Ni₂PdInSn₂ (Imma) / DFT (r2SCAN) / formation energy: -0.30 eV/atom
HfV₃Ga₂C₂ (P3m1), on the lattice of HfV3Al2C2 / DFT (PBEsol) / phonon-limited resistivity at 300 K: 34.3 μΩ cm